Q: What does GGA-PBE give for Cd₃F₂Br₂Cl₂ [Fmmm]?
A: The avg. distance from Cl to its 3 NNs is 2.668 Å.